DFT results

LDA run on tetragonal Ag2Cu2Al (space group I4mm), neutral silver-site vacancy (next to 8 Ag and 5 Cu), 25 atoms per supercell finished: DOS within ~0.4 eV of EF = 0.272 states/eV per atom
PBEsol run on hexagonal PbHCl (space group P63/mmc), neutral fluorine in an interstitial position, 24 atoms per supercell finished: DOS within ~0.4 eV of EF = 0.125 states/eV per atom
PBEsol run on Hf2CSn MAX phase (space group P63/mmc), neutral hafnium-site vacancy, 32 atoms per supercell (remark: doubtful) finished: DOS within ~0.4 eV of EF = 0.303 states/eV per atom
AM05 run on tetragonal Si2GeC (space group P-4m2) finished: DOS within ~0.4 eV of EF = 0.198 states/eV per atom
optB88-vdW run on tetragonal TaNbS8 (space group P422), selenium incorporated on the sulfur sublattice, dopant: Se, 6.25% finished: DOS within ~0.4 eV of EF = 0.240 states/eV per atom
PBE run on rock-salt titanium nitride, boron incorporated on the nitrogen sublattice, 1 out of 16 finished: DOS within ~0.4 eV of EF = 0.409 states/eV per atom
PBEsol run on Hf2Zr3NbN6 (space group P2/m), neutral N vacancy (next to 2 Hf, 2 Nb and 2 Zr), 24-atom cell finished: DOS within ~0.4 eV of EF = 0.330 states/eV per atom
r2SCAN run on hexagonal WTiC2 (space group P-6m2), neutral antisite titanium on the tungsten sublattice, 32 atoms per supercell finished: DOS within ~0.4 eV of EF = 0.346 states/eV per atom
rev-vdW-DF2 run on hexagonal Mg5Hg3 (space group P63/mcm), neutral antisite mercury on the magnesium sublattice (8-fold site), 32 atoms per supercell finished: DOS within ~0.4 eV of EF = 0.305 states/eV per atom
PBEsol run on orthorhombic TaNbMo2Al12 (space group Pmmm), vanadium incorporated on the molybdenum sublattice, 1 out of 4 (remark: doubtful: the cells may differ in a second way, such as a distortion that only some of them made, so their differences needn't come from the stated change) finished: DOS within ~0.4 eV of EF = 0.341 states/eV per atom
PBE+D3(BJ) run on rhombohedral InSb3Te6 (space group R3m) finished: DOS within ~0.4 eV of EF = 0.206 states/eV per atom
PBEsol run on rhombohedral TiNbCN (space group R3m), hafnium incorporated on the titanium sublattice, 1 out of 7 finished: DOS within ~0.4 eV of EF = 0.333 states/eV per atom